DFT results

Q: What does DFT (r2SCAN) give for KNbO3 in Amm2 (+2.25% shear strain between [001] and [100])?
A: The lowest optical phonon at the zone centre (negative if imaginary) is 143.9 cm⁻¹, the mean electronic relative permittivity is 4.849 and the long-wavelength refractive index (mean over directions) is 2.202.
Experiment gives unstrained KNbO3 (Amm2) an electronic permittivity of 4.69 and a refractive index of 2.3.